1. ScZr2In3 (No. 65): HSE06 density of states within about 0.4 eV of the Fermi level 0.610 states/eV per atom
2. V6Al2C (No. 71), neutral Al vacancy (Vac_Al), 36 atoms per supercell: PBEsol density of states within about 0.4 eV of the Fermi level 0.825 states/eV per atom
3. Y2Sc2BBr5 (No. 12), neutral Y on the Sc site (Y_Sc), 30 atoms per supercell: r2SCAN density of states within about 0.4 eV of the Fermi level 0.379 states/eV per atom
4. CaMg14Hf (No. 187), Li dopant on a Mg site (Li_Mg) (next to 2 Ca and 10 Mg), 1/28 substitution: HSE06 density of states within about 0.4 eV of the Fermi level 0.453 states/eV per atom
5. TiTaCo3Cu (No. 160): optB86b-vdW density of states within about 0.4 eV of the Fermi level 1.344 states/eV per atom
6. dihafnium silicide (No. 140), Pt dopant on a Hf site (Pt_Hf), 1/16 substitution: LDA density of states within about 0.4 eV of the Fermi level 0.573 states/eV per atom
7. V6RhSi (No. 200), Ga dopant on a Si site (Ga_Si), 1/4 substitution: PBEsol density of states within about 0.4 eV of the Fermi level 1.116 states/eV per atom
8. Nb3S (C2), Zr substituting for Nb (4-fold site), 1 in 24: HSE06 density of states within about 0.4 eV of the Fermi level 0.456 states/eV per atom